DFT results

niobium titanium oxide NbTi3O8 (Cmmm, no. 65); DFT-PBEsol; E_f: -3.02 eV atom⁻¹
CoPtNi2Si4 (Pm); PET-OMat-S (machine-learned potential); V/N: 12.9 A^3/atom
MnSb2F12 (P-1, no. 2), atomically thin sheet, 1-layer; DFT (LDA); theoretical bandgap energy: 1.83 eV
NiLaBP (P4/nmm, no. 129); MACE-MPA-0 (machine-learned potential); E_f: -0.74 eV atom⁻¹
Sn3Si4Ge7 (Cm, no. 8); DFT-PBE (remark: doubtful: it includes the strain energy of another functional's geometry); E_f: 0.07 eV atom⁻¹
GaInNAs (P3m1, no. 156), (11-20) surface plane, 7.5 Å slab; DFT (LDA) (remark: doubtful: it includes the strain energy of another functional's geometry); E_surf: 0.65 J/m^2
cadmium phosphide CdP4 (P2_1/c, no. 14), (010) surface plane, 10.2 Å slab; DFT-PBEsol (remark: doubtful: the cells may differ in a second way, such as a distortion that only some of them made, so their differences needn't come from the stated change); theoretical bandgap energy: 0.35 eV; vs measured: bulk CdP4 (monoclinic, P21/c): band gap = 1.15 eV (polycrystal, thermal gap from electrical measurements, resistivity and Hall constant)
Sn3S2Se4 (C2/m, no. 12); PBE+D3(BJ); electron band mass: 0.30 mₑ
Ta2NbWMo2 intermetallic (Cmm2, no. 35), Sn incorporated on the Nb sublattice (Sn_Nb), 1-in-4 replacement; DFT-PBEsol; ΔE_sub: 0.81 eV
InBi, (100) film, about 12 Å thick; rSCAN (remark: doubtful); average DOS within approximately ±0.2 eV of the Fermi level: 0.480 states/eV per atom
ordered In0.2Al0.8Sb (R3m, no. 160); DFT-PBE; electron band mass: 0.05 mₑ
potassium lanthanum titanium oxide KLaTi2O6 (Pmm2, no. 25); DFT-PBE; theoretical largest spacing between adjacent energy levels near the Fermi level: 1.921 eV; theoretical HOMO-LUMO gap: 1.921 eV
Te2GeO6 (P2_1/c, no. 14), (010) surface plane, 6.9 Å slab; SevenNet-0 (machine-learned potential); E_surf: 0.43 J/m^2
CaCl2-type CaBr2 (Pnnm), (001) surface, 4.3 Å film; hybrid DFT (HSE06); theoretical direct band gap: 6.033 eV
hafnium tin oxide HfSn3O8 (P2/m, no. 10); DFT-PBE; a-axis length: 4.847 Å; length of lattice vector b: 3.233 Å; length of lattice vector c: 9.686 Å
ordered MnSi0.5Ge0.5 (P2_1, no. 4), (001) surface plane, 9.2 Å slab; DFT-PBE; work function φ: 4.25 eV
ThSi2-type BaGe2, (110) surface plane, 10.0 Å slab; DFT-PBEsol; theoretical bandgap energy: 0.00 eV; vs measured: bulk BaGe2 (orthorhombic, Pnma): band gap = 1.0 eV
strontium copper phosphide SrCuP (P6_3/mmc, no. 194), neutral Cu-on-P antisite defect (Cu_P), 24-atom supercell, elemental reference states; PET-OMAD-S (machine-learned potential); defect formation enthalpy ΔH_f: 3.22 eV
ordered Sc0.8Al0.2N (C2/m, no. 12), (100) surface plane, 18.0 Å slab; DFT-PBEsol; nearest-neighbor distance averaged over all atoms: 2.104 Å; film thickness measured between the outermost atomic centers: 16.70 Å; minimum atomic pair distance r_min: 1.876 Å
tetragonal VLaO4 (I4_1/amd, no. 141); DFT-PBEsol; E_f: -3.12 eV atom⁻¹
Pb2SSe (R-3m), (11-20) surface, 4.3 Å film; DFT-PBEsol; electron affinity χ: 3.09 eV
BiSeI (Pnma, no. 62), (010) surface plane, 4.2 Å slab; hybrid DFT (HSE06); theoretical bandgap energy: 2.78 eV; vs measured: bulk BiSeI (SbSI type, Pnma): band gap = 1.32 eV
TaW intermetallic (Cmme, no. 67), (010) surface plane, 11.5 Å slab; DFT (r2SCAN); average DOS within approximately ±0.2 eV of the Fermi level: 0.782 states/eV per atom
tin carbide SnC (P6_3mc, no. 186), (10-10) surface plane, 6.2 Å layer with hydrogen surface passivation; HSEsol; electron affinity χ: 2.08 eV